First-principles data

[r²SCAN molecular dynamics] fluorinated monoclinic HfO2(-111), with 18.3 F per nm², then modified (O replaced by 2 F: 2.3 per nm²), recoil ejection of HfF2 from the surface, outward momentum normal to the surface imparted to the entire HfF2 moiety, attached via 5 Hf–F bonds with its Hf lying 1.52 Å beneath the topmost atom, 1.31 nm² simulation cell, 0 K (remark: not checked against measurements): estimated asymptotic outward kinetic energy of HfF4 for an initial recoil energy of 10.59 eV = 0.77 eV, estimated asymptotic outward kinetic energy of HfF4 for an initial recoil energy of 13.33 eV = 3.07 eV, estimated asymptotic outward kinetic energy of HfF4 for an initial recoil energy of 22.21 eV = 11.61 eV